Computed values

compound	symmetry	method	calculated band-gap energy [eV]
SiTeS	C2/m	hybrid DFT (HSE06)	2.5